amorphous Ga-Zn-O with Ga:Zn = 2:1, O atom (of those within 4 Å) whose 1s level changes most at an O vacancy (charge +2); r2SCAN meta-GGA (remark: such values missed their lab check; a learned potential made the glass; some sites include a lasting rearrangement of the glass); mean magnitude of the ¹⁷O quadrupolar coupling constant C_Q over 6 sites 4.71 MHz; ¹⁷O NMR quadrupolar coupling magnitude abs(C_Q), lowest of 6 sites 3.19 MHz; maximum magnitude of the ¹⁷O quadrupolar coupling constant C_Q over 6 sites 5.91 MHz; SD (1σ) of abs(C_Q) for ¹⁷O over 6 sites 1.13 MHz
amorphous mixed oxide of indium, gallium and zinc in the atomic proportions 1:1:4, hydroxyl's O at interstitial H (charge +1); LAK on r2SCAN geometries (remark: such values missed their lab check; a learned potential made the glass; some sites include a lasting rearrangement of the glass); mean magnitude of the ¹⁷O quadrupolar coupling constant C_Q over 15 sites 5.26 MHz; ¹⁷O NMR quadrupolar coupling magnitude abs(C_Q), lowest of 15 sites 3.75 MHz; maximum magnitude of the ¹⁷O quadrupolar coupling constant C_Q over 15 sites 7.55 MHz; SD (1σ) of abs(C_Q) for ¹⁷O over 15 sites 0.94 MHz; mean abs(C_Q) of ¹⁷O bonded to 1 Ga and 2 Zn (3 sites) 5.25 MHz; mean abs(C_Q) of ¹⁷O bonded to 1 In and 2 Zn (4 sites) 4.83 MHz